- ordered In0.5Al0.5P0.5Sb0.5 [#115]: PBE0 calculated band gap 1.6 eV
- ordered ZrPtS3.5Se0.5 [#8], at 4 gigapascals: DFT-HSE06 calculated band gap 1.2 eV
- Sc2Rh6B [Fm-3m]: DFT-HSE06 calculated band gap 0.0 eV
- NiPt2Co [#123]: PBEsol+DMFT calculated band gap 0.0 eV